We ran TM on Ba2SrCaTe4 (P2/m) (remark: doubtful: it includes the strain energy of another functional's geometry) and found that its BaSrTe2–BaCaTe2 mixing energy (R-3m endmembers as reference) is 5.019 meV atom⁻¹.